In-Ga-Zn oxide (amorphous, 1:1:2 metal atomic ratio), Zn atom (bonded to 4 O; 3.62 Å from the defect) at an O vacancy (charge 0; the missing O was bonded to 2 In and 2 Zn; nearest metals Zn at 1.7 Å, In at 2.0 Å, In at 2.1 Å, Zn at 2.4 Å and In at 3.2 Å) / HSE06 on r2SCAN geometries (remark: such values missed their lab check; a learned potential made the glass; the sign means little, as η is near 1) / quadrupole coupling C_Q of ⁶⁷Zn: -17.9 MHz
amorphous In-Ga-Zn oxide (In:Ga:Zn = 1:3:6), Zn atom (bonded to 4 O; 3.12 Å from the defect) at interstitial H (charge -1; as a hydroxyl; nearest metals Zn at 2.5 Å, Ga at 2.5 Å, In at 2.6 Å, Zn at 2.6 Å and Zn at 2.9 Å) / HSE06 on r2SCAN geometries (remark: such values missed their lab check; a learned potential made the glass; metals trap two of the electrons, and in HSE06 such forms are almost never as stable as charge +1; includes a lasting rearrangement of the glass) / quadrupole coupling C_Q of ⁶⁷Zn: -26.7 MHz
amorphous InGaZnO4 cooled from the melt at 270 K/ps, Zn atom (bonded to 4 O; 3.85 Å from the defect) at an O vacancy (charge +2; the missing O was bonded to 1 In and 2 Zn; nearest metals Zn at 2.6 Å, Zn at 2.7 Å, In at 3.1 Å, Zn at 3.5 Å and Ga at 3.6 Å) / HSE06 on r2SCAN geometries (remark: such values missed their lab check; a learned potential made the glass; includes a lasting rearrangement of the glass) / quadrupole coupling C_Q of ⁶⁷Zn: 24.4 MHz
amorphous In-Zn oxide (In:Zn = 1:3), Zn atom (bonded to 2 O and 1 H; to 4 O without the defect; 1.48 Å from the defect) at an O vacancy holding one H (charge -1; as H on metal; the missing O was bonded to 1 In and 3 Zn; nearest metals Zn at 1.5 Å, Zn at 1.8 Å, In at 2.0 Å, Zn at 2.5 Å and Zn at 3.1 Å) / HSE06 on r2SCAN geometries (remark: such values missed their lab check; a learned potential made the glass; it may ionize in a larger cell; metals trap two of the electrons, and in HSE06 such forms are almost never as stable as charge +1) / quadrupole coupling C_Q of ⁶⁷Zn: 12.5 MHz
In-Ga-Zn oxide (amorphous, 1:1:4 metal atomic ratio), Zn atom (bonded to 4 O at 1.94 to 1.99 Å) (the higher in coupling of 2 such), defect-free quenched configuration #3 / r2SCAN with semicore states (remark: such values missed their lab check; a learned potential made the glass) / quadrupole coupling C_Q of ⁶⁷Zn: 16.0 MHz
amorphous gallium zinc oxide with an atomic Ga:Zn ratio of 1:5, Zn atom (bonded to 4 O; 2.73 Å from the defect) at an O vacancy holding one H (charge -1; as H on metal; the missing O was bonded to 1 Ga and 2 Zn; nearest metals Zn at 1.8 Å, Zn at 2.1 Å, Zn at 2.7 Å, Zn at 2.7 Å and Ga at 2.9 Å) / HSE06 on r2SCAN geometries (remark: such values missed their lab check; a learned potential made the glass; metals trap two of the electrons, and in HSE06 such forms are almost never as stable as charge +1) / quadrupole coupling C_Q of ⁶⁷Zn: 22.5 MHz
amorphous indium zinc oxide with an atomic In:Zn ratio of 1:5, Zn atom (bonded to 4 O; 3.88 Å from the defect) at an O vacancy (charge 0; the missing O was bonded to 1 In and 3 Zn; nearest metals Zn at 1.7 Å, Zn at 1.8 Å, Zn at 2.1 Å, In at 2.2 Å and Zn at 2.9 Å) / LAK on r2SCAN geometries (remark: such values missed their lab check; a learned potential made the glass; it may ionize in a larger cell) / quadrupole coupling C_Q of ⁶⁷Zn: 26.4 MHz
amorphous gallium zinc oxide with an atomic Ga:Zn ratio of 5:1, Zn atom (bonded to 4 O; 3.50 Å from the defect) at interstitial H (charge -1; as H on metal; nearest metals Ga at 1.6 Å, Ga at 2.5 Å, Ga at 2.8 Å, Ga at 3.0 Å and Ga at 3.3 Å) / DFT-r2SCAN (remark: such values missed their lab check; a learned potential made the glass; usually not the lowest form at this charge; the sign means little, as η is near 1) / quadrupole coupling C_Q of ⁶⁷Zn: -18.3 MHz / field-gradient asymmetry η: 0.99
In-Ga-Zn oxide (amorphous, 5:1:6 metal atomic ratio), Zn atom (bonded to 4 O; to 5 O without the defect; 2.34 Å from the defect) at an O vacancy (charge 0; the missing O was bonded to 2 In and 2 Zn; nearest metals Zn at 2.1 Å, In at 2.3 Å, Zn at 2.3 Å, In at 2.5 Å and Zn at 2.9 Å) / DFT-r2SCAN (remark: such values missed their lab check; a learned potential made the glass; it may ionize in a larger cell) / quadrupole coupling C_Q of ⁶⁷Zn: 45.6 MHz / field-gradient asymmetry η: 0.36
amorphous In-Ga-Zn oxide (In:Ga:Zn = 3:1:1), Zn atom (bonded to 4 O; 2.85 Å from the defect) at interstitial H (charge +1; as a hydroxyl; nearest metals Ga at 2.4 Å, Zn at 2.7 Å, Zn at 2.8 Å, Zn at 2.9 Å and Ga at 3.0 Å) / LAK on r2SCAN geometries (remark: such values missed their lab check; a learned potential made the glass) / quadrupole coupling C_Q of ⁶⁷Zn: 29.0 MHz
amorphous In-Ga-Zn oxide (In:Ga:Zn = 3:1:2), Zn atom (bonded to 4 O and 1 H; to 4 O without the defect; 1.72 Å from the defect) at interstitial H (charge -1; as H on metal; nearest metals Zn at 1.7 Å, Zn at 1.7 Å, In at 3.0 Å, In at 3.2 Å and Ga at 3.3 Å) / DFT-r2SCAN (remark: such values missed their lab check; a learned potential made the glass; the structure isn't a minimum in HSE06; usually not the lowest form at this charge; includes a lasting rearrangement of the glass) / quadrupole coupling C_Q of ⁶⁷Zn: 14.4 MHz / field-gradient asymmetry η: 0.47
In-Ga-Zn oxide (amorphous, 2:1:2 metal atomic ratio), Zn atom (bonded to 4 O; 3.78 Å from the defect) at an O vacancy (charge 0; the missing O was bonded to 2 Ga and 1 Zn; nearest metals Ga at 1.4 Å, Ga at 1.7 Å, Zn at 2.0 Å, Zn at 3.0 Å and In at 3.2 Å) / HSE06 on r2SCAN geometries (remark: such values missed their lab check; a learned potential made the glass) / quadrupole coupling C_Q of ⁶⁷Zn: 16.2 MHz
amorphous gallium zinc oxide with an atomic Ga:Zn ratio of 1:1, Zn atom (bonded to 5 O at 1.94 to 2.39 Å), defect-free quenched configuration #1 / LAK on r2SCAN geometries (remark: such values missed their lab check; a learned potential made the glass) / quadrupole coupling C_Q of ⁶⁷Zn: -10.1 MHz
In-Ga-Zn oxide (amorphous, 2:1:1 metal atomic ratio), Zn atom (bonded to 4 O at 1.91 to 2.01 Å), defect-free quenched configuration #3 / LAK on r2SCAN geometries (remark: such values missed their lab check; a learned potential made the glass) / quadrupole coupling C_Q of ⁶⁷Zn: -17.3 MHz
amorphous In-Zn oxide (In:Zn = 1:2), Zn atom (bonded to 4 O; 3.39 Å from the defect) at interstitial H (charge -1; as H on metal; nearest metals Zn at 1.5 Å, In at 2.2 Å, Zn at 2.5 Å, In at 2.6 Å and Zn at 2.8 Å) / LAK on r2SCAN geometries (remark: such values missed their lab check; a learned potential made the glass; usually not the lowest form at this charge; includes a lasting rearrangement of the glass) / quadrupole coupling C_Q of ⁶⁷Zn: -16.6 MHz